First-principles data

According to AM05, the (100) face of WP₂ (tungsten diphosphide) in C2/m (14.8 Å slab) (remark: doubtful: it includes the strain energy of another functional's geometry) has a surface energy of 1.8 J m-2.

According to LDA, an InCuPI(112̄0) slab in R3m (6.2 Å slab) has a surface energy of 0.5 J m-2.

At the PBEsol level, a CaF2-type nickel disilicide(111) slab (12.4 Å slab) shows a surface energy of 1.2 J m-2.

According to MACE-MPA-0 (machine-learned potential), an Al₂CoRu(001) slab in P2₁ (9.3 Å slab) has a surface energy of 1.9 J m-2.

At the PBEsol level, a Zn₄SSe₃(112̄0) slab in R3m (7.9 Å slab) shows a surface energy of 0.4 J m-2.

According to PBEsol, a CuMn₄(101̄1) slab in R3̄m (6.4 Å slab) (remark: doubtful) has a surface energy of 3.3 J m-2.

At the PBEsol+D3(BJ) level, a Zn₂MgS₂Se(112̄0) slab in P3m1 (5.9 Å slab) (remark: doubtful: it includes the strain energy of another functional's geometry) shows a surface energy of 0.9 J m-2.

According to PBE+D4, the (001) surface of Na2S in Pnma (16.6 Å film) (remark: doubtful: it includes the strain energy of another functional's geometry) has a surface energy of 0.5 J m-2.